DFT results

compound & case & theory & remark & result \\
\hline
clean α-Al2O3(0001) slab & surface Al atom (bonded to 5 O; 1.5 Å below the adsorbate-free surface's top heavy atom) beside intact adsorbed hexafluoroacetylacetone (enol), θ = 0.73 nm⁻² & HSE06 ΔSCF on r2SCAN+rVV10 geometries & its lab check passed, but had no case like this; at best metastable, as a reacted form is lower; a bond of the surface opens & EB(Al 2p3/2) − EB(substrate Al 2p3/2) 0.31 eV \\
W(110) with a terrace Cl density of 3.5 per nm² & etch step *WCl3 + *Cl → WCl4(g) (the W is an adatom, and takes Cl from the terrace), lateral cell area of 1.13 nm² & RPBE//r2SCAN+rVV10 & not checked against measurements; the open-shell product is less sure & reaction energy with the separated products as the final state 3.91 eV \\